DFT results

Cs2(N3)Br (P4/mbm) by r²SCAN+rVV10 → Pugh's ratio B/G 1.92, P-wave velocity VP 2.86 km/s, shear wave velocity 1.58 km/s, Debye velocity 1.76 km/s, Debye temperature 176 K, κL,min 0.38 W/(m·K)
Fe2AlSi (Fm-3m) by r²SCAN (remark: metallic, and in good metals electrons carry most of the heat) → Pugh's ratio B/G 1.67, P-wave velocity VP 8.17 km/s, shear wave velocity 4.71 km/s, Debye velocity 5.23 km/s, Debye temperature 708 K, κL,min 2.0 W/(m·K)
BaCuO2 (P63/mmc) by r²SCAN → Pugh's ratio B/G 4.20, P-wave velocity VP 3.97 km/s, shear wave velocity 1.69 km/s, Debye velocity 1.91 km/s, Debye temperature 203 K, κL,min 0.52 W/(m·K)
Na2Cu3Ge4O12 (P-1) by r²SCAN → Pugh's ratio B/G 1.71, P-wave velocity VP 4.94 km/s, shear wave velocity 2.83 km/s, Debye velocity 3.14 km/s, Debye temperature 406 K, κL,min 1.1 W/(m·K)
LaAlIrO6 (P-31c) by r²SCAN → Pugh's ratio B/G 2.66, P-wave velocity VP 5.92 km/s, shear wave velocity 2.96 km/s, Debye velocity 3.32 km/s, Debye temperature 422 K, κL,min 1.2 W/(m·K)
Zr2Te3 (P21/m) by r²SCAN+rVV10 (remark: metallic, and in good metals electrons carry most of the heat) → Pugh's ratio B/G 1.60, P-wave velocity VP 3.67 km/s, shear wave velocity 2.14 km/s, Debye velocity 2.38 km/s, Debye temperature 232 K, κL,min 0.47 W/(m·K)
CaNiPtGe2 (I-4m2) by r²SCAN (remark: metallic, and in good metals electrons carry most of the heat) → Pugh's ratio B/G 3.40, P-wave velocity VP 4.13 km/s, shear wave velocity 1.90 km/s, Debye velocity 2.14 km/s, Debye temperature 245 K, κL,min 0.65 W/(m·K)
BiPtGaO6 (P-31c) by r²SCAN → Pugh's ratio B/G 1.78, P-wave velocity VP 5.37 km/s, shear wave velocity 3.04 km/s, Debye velocity 3.38 km/s, Debye temperature 446 K, κL,min 1.3 W/(m·K)
V2Si2O7 (P-1) by r²SCAN+U → Pugh's ratio B/G 2.18, P-wave velocity VP 8.65 km/s, shear wave velocity 4.61 km/s, Debye velocity 5.15 km/s, Debye temperature 694 K, κL,min 2.0 W/(m·K)
BaAg2GeSe2S2 (C2) by r²SCAN+rVV10 → Pugh's ratio B/G 2.51, P-wave velocity VP 3.54 km/s, shear wave velocity 1.80 km/s, Debye velocity 2.02 km/s, Debye temperature 206 K, κL,min 0.47 W/(m·K)
Mg2PdAg (P4/mmm) by r²SCAN (remark: metallic, and in good metals electrons carry most of the heat) → Pugh's ratio B/G 2.72, P-wave velocity VP 4.45 km/s, shear wave velocity 2.21 km/s, Debye velocity 2.48 km/s, Debye temperature 288 K, κL,min 0.75 W/(m·K)
PbTbCuSe3 (Pnma) by r²SCAN → Pugh's ratio B/G 2.02, P-wave velocity VP 3.38 km/s, shear wave velocity 1.84 km/s, Debye velocity 2.06 km/s, Debye temperature 211 K, κL,min 0.47 W/(m·K)
elpasolite Cs2NaErCl6 by r²SCAN+rVV10 → Pugh's ratio B/G 1.71, P-wave velocity VP 3.46 km/s, shear wave velocity 1.98 km/s, Debye velocity 2.20 km/s, Debye temperature 212 K, κL,min 0.43 W/(m·K)
Ca2Mn2As2N (I4/mmm) by r²SCAN (remark: metallic, and in good metals electrons carry most of the heat) → Pugh's ratio B/G 1.60, P-wave velocity VP 5.47 km/s, shear wave velocity 3.19 km/s, Debye velocity 3.54 km/s, Debye temperature 401 K, κL,min 0.95 W/(m·K)
CsCu2IBrCl (P21/m) by r²SCAN+rVV10 → Pugh's ratio B/G 2.20, P-wave velocity VP 2.49 km/s, shear wave velocity 1.32 km/s, Debye velocity 1.48 km/s, Debye temperature 144 K, κL,min 0.31 W/(m·K)
La2RhIrGe4 (Amm2) by r²SCAN (remark: metallic, and in good metals electrons carry most of the heat) → Pugh's ratio B/G 2.52, P-wave velocity VP 4.42 km/s, shear wave velocity 2.25 km/s, Debye velocity 2.52 km/s, Debye temperature 273 K, κL,min 0.66 W/(m·K)
Ba3Pd4Sb4 (Pmmm) by r²SCAN+rVV10 (remark: metallic, and in good metals electrons carry most of the heat) → Pugh's ratio B/G 2.34, P-wave velocity VP 3.77 km/s, shear wave velocity 1.97 km/s, Debye velocity 2.20 km/s, Debye temperature 218 K, κL,min 0.48 W/(m·K)
TlHPO3 (P21/c) by r²SCAN → Pugh's ratio B/G 1.89, P-wave velocity VP 2.59 km/s, shear wave velocity 1.44 km/s, Debye velocity 1.61 km/s, Debye temperature 193 K, κL,min 0.50 W/(m·K)
WCoB (Pnma) by r²SCAN (remark: metallic, and in good metals electrons carry most of the heat) → Pugh's ratio B/G 1.66, P-wave velocity VP 6.80 km/s, shear wave velocity 3.93 km/s, Debye velocity 4.36 km/s, Debye temperature 601 K, κL,min 1.7 W/(m·K)
ScZrCo2Al (Imm2) by r²SCAN (remark: metallic, and in good metals electrons carry most of the heat) → Pugh's ratio B/G 2.39, P-wave velocity VP 5.85 km/s, shear wave velocity 3.03 km/s, Debye velocity 3.39 km/s, Debye temperature 401 K, κL,min 1.0 W/(m·K)
Mg31ZnO32 (Pm-3m) by r²SCAN → Pugh's ratio B/G 1.26, P-wave velocity VP 9.63 km/s, shear wave velocity 5.98 km/s, Debye velocity 6.59 km/s, Debye temperature 933 K, κL,min 2.7 W/(m·K)
Cs2Mo3O9(SeO3) (P63) by r²SCAN → Pugh's ratio B/G 2.13, P-wave velocity VP 3.92 km/s, shear wave velocity 2.11 km/s, Debye velocity 2.35 km/s, Debye temperature 277 K, κL,min 0.71 W/(m·K)
FeIr4CuGa2 (P4/mmm) by r²SCAN (remark: metallic, and in good metals electrons carry most of the heat) → Pugh's ratio B/G 2.54, P-wave velocity VP 4.95 km/s, shear wave velocity 2.52 km/s, Debye velocity 2.82 km/s, Debye temperature 353 K, κL,min 0.98 W/(m·K)
Sr2CoFeO6 (I4/mmm) by r²SCAN+U (remark: metallic, and in good metals electrons carry most of the heat) → Pugh's ratio B/G 1.60, P-wave velocity VP 6.82 km/s, shear wave velocity 3.98 km/s, Debye velocity 4.42 km/s, Debye temperature 584 K, κL,min 1.6 W/(m·K)